Computed values

| Compound | Space group | System | Method | Computed absorption onset relative to the band gap with spin–orbit coupling [eV] | Index of refraction at λ = 589 nm with spin–orbit interaction | SOC-included refractive-index anisotropy Δn at 589 nm |
|---|---|---|---|---|---|---|
| Mg1 Sn1 Te4 Tl2 | I-42m, no. 121 | gap: HSE06, wavelength: 589, thickness: 500 | an independent-particle absorption spectrum with spin-orbit coupling (r²SCAN, with HSE06's shift) | 0.60 | 4.07 | 0.487 |
| I2 Te2 Th1 | C2/m, no. 12 | gap: HSE06, wavelength: 589, thickness: 500 | an independent-particle absorption spectrum with spin-orbit coupling (r²SCAN, with HSE06's shift) | 0.49 | 2.81 | 0.721 |